Compound	Space group	Case	Method	Heat-carrier mean free path (median) [nm]	Median group velocity of heat-carrying phonons [km/s]	Thermal-conductivity-weighted median phonon lifetime [ps]
melilite-type MgSr2Si2O7	-	at 300 K	r2SCAN meta-GGA	30	3.2	8.0
delafossite CuCoO2	R-3m	at 600 K	r²SCAN+U	47	4.2	9.7